Calculated properties

## Sr₆SiGeN₆ in R3, rhombohedral
PBEsol results
energy relative to the composition-weighted average of Sr₃GeN₃ and Sr₃SiN₃ in their R3̄ forms: -6.197 meV atom⁻¹